Calculated properties

Crystal & Space group & System & Theory & Remark & Result \\
\hline
Co2ZnSn & Fm-3m & +2.4% biaxial strain in the (110) plane & rMGGAC & doubtful: the run may have ended in a false, metastable or unconverged electronic or spin state & net magnetization 0.42 Bohr magnetons per atom \\
Ni2TiAl & Fm-3m & - & DFT-r2SCAN & - & atomic volume 12.5 Å³ per atom \\
Cd2BiSbO6 & R-3 & - & PBEsol+U+D3(BJ) & - & lowest zone-centre optic mode frequency (negative when imaginary) 70.78 cm⁻¹; average ε_∞ 5.741; direction-averaged n(0) 2.396; birefringence Δn (n_e − n_o) -0.152 \\
Cd3Sn3Bi2AsSb3 & Cm & - & PET-OMAD-S (machine-learned potential) & - & G_H 11.09 GPa; Hill Young's modulus E_H 30.35 GPa; maximum zone-centre phonon frequency ω_max of the modelled cell 219.5 cm⁻¹; CdSnAsSb–CdSnBiSb mixing energy (R3m endmembers as reference) -4.881 meV per atom; ν_H 0.368; longitudinal sound speed in the polycrystalline material 2.897 km/s \\
Sc4Mn5RuSn2 & C2/m & - & DFT-r2SCAN & - & atomic volume 17.9 Å³ per atom \\
PbCd3Se3Te & Pmm2 & +3% biaxial strain in the (010) plane & DFT-PBEsol & - & E(ε) − E(0) 9.002 meV per atom; mean in-plane stress σ_∥ (positive = tensile) 1.542 GPa \\
MgCd3Hg2Te6 & P3m1 & +3.6% uniaxial strain along [1-100] & DFT-r2SCAN & - & cell parameter a 4.736 Å; c-axis length 22.54 Å; theoretical density 5.951 g/cm3; average nearest-neighbor distance ⟨d_NN⟩ 2.838 Å; shortest Hg–X distance (X in the first shell) 2.848 Å; longest center-to-vertex distance in the Hg coordination polyhedron 2.875 Å \\
Si3GeC6 & Cm & +1.5% biaxial strain in the (100) plane & DFT-HSE06 & - & cell parameter a 15.56 Å; cell length b 3.073 Å; c-axis length 4.476 Å; theoretical density 3.708 g/cm3; average nearest-neighbor distance ⟨d_NN⟩ 1.742 Å; shortest C–X distance (X in the first shell) 1.614 Å \\
BaCd2AuZn & I4mm & - & DFT-r2SCAN & - & theoretical density 8.229 g/cm3; average nearest-neighbor distance ⟨d_NN⟩ 2.859 Å; cell parameter a 4.582 Å; c-axis length 12.01 Å; ⟨d_NN⟩ (Cd site, 8-fold coordination) 3.043 Å \\
GaAlN2 & R-3m & at 16 GPa & DFT-HSE06 & - & atomic volume 8.3 Å³ per atom \\
BaIn2AgZn & I4mm & - & r²SCAN+D3(BJ)+SOC & - & formation energy -0.37 eV per atom \\
YPt5Al2 & I4/mmm & - & DFT-PBEsol & - & lowest zone-centre optic mode frequency (negative when imaginary) 75.60 cm⁻¹ \\